formula	space group	case	functional	result	experimental value
NaLi2InF6	R3	-	evGW0@PBEsol	calculated maximum bandgap in the neighbourhood of the Fermi energy 9.870 eV; calculated ε(lowest unoccupied) − ε(highest occupied) 9.870 eV	-
1T-hafnium diselenide	P-3m1	S-on-Se substitution (S_Se), substituted fraction x = 1/18	rVV10	ΔE_sub -0.62 eV	-
MgNi2Si2Y	P-3m1	(10-10) surface plane, 17.4 Å slab	r2SCAN	electron work function 4.72 eV	-
1T-palladium diselenide	-	(11-20) surface plane, 7.5 Å slab	rMGGAC	calculated band-gap energy 0.00 eV	bulk PdSe2 (Pbca): band gap 0.4 eV (thermal gap)